Calculated properties

CdTi₂O₅ [Cmcm]
functional: a search for surface states (r2SCAN)
remark: may differ on a face or cut of like energy
theoretical energy depth to which empty surface states extend into the bandgap: 0.32 eV
theoretical extension of filled surface states into the gap from the valence band edge: 0.00 eV
theoretical part of the energy gap E_g taken up by surface states: 0.32 eV

La₁₇FeSn₆O₃₆ [P1]
functional: DFT-r2SCAN
average volume per atom: 17.2 Å³ per atom

ScIn₁₅Sb₁₆ [Cm]
functional: r2SCAN+rVV10
magnetization M: 0.00 Bohr magnetons per atom

monoclinic FeGe, P as a dilute alloying solute
functional: DFT-r2SCAN
ΔH_sol(P): -0.10 eV
P solution enthalpy at saturation: 0.70 eV
change in supercell volume due to one P atom: -2.8 Å3

Ca₃Ni₂Ga₃ (001) [Cmcm], sites: 1
functional: RPA, on RPBE's structures
RPA adsorption energy of CO: -1.40 eV

ZnGeAsP [Cc]
functional: derived from a search for surface states (r2SCAN+rVV10)
remark: may differ on a face or cut of like energy
bulk bandgap retention at the surface with a semilocal functional: 39 %

Ag₂ZnSnTeS₃ [Cm]
functional: DFT-HSE06
theoretical direct gap E_g^dir: 0.91 eV

Ba₃CaCr₄(PO₄)₈ [C2]
functional: DFT-HSE06
remark: the magnetic order is undecided
maximum local moment m_max: 1.69 μ_B
magnetic polarization J: 0.15 T
FM stabilisation energy against the most favourable competing order: 0.0 meV per magnetic atom